Simulation summary

| Crystal | Space group | Case | Theory | Result |
|---|---|---|---|---|
| LaYTl2S4 | P2/m | +2.4% biaxial strain in the (001) plane | MACE-MPA-0 (machine-learned potential) | energy relative to the unstrained cell 7.858 meV/atom; mean in-plane stress, positive in tension 1.816 GPa |
| cassiterite (tin dioxide) | - | shear strain of +3% between the [100] and [001] directions | DFT-PBEsol | energy relative to the unstrained cell 3.051 meV/atom; shear stress 2.654 GPa |